At the r²SCAN + SOC level, SrCuScSeS2 [No. 63] shows a valence-band spin splitting Δ_v of 0.00 meV, a linear spin-splitting coefficient for holes of 0.00 eV Å, a conduction-band spin splitting of 0.00 meV and a conduction-band spin-splitting constant α of 0.00 eV Å.

At the r²SCAN+rVV10 level, U(P2S6)2 [I41/a] shows a mean Bader basin volume V_Bader of U of 19.0 Å^3, a mean Bader basin volume V_Bader of P of 10.3 Å^3 and a mean Bader basin volume V_Bader of S of 28.9 Å^3.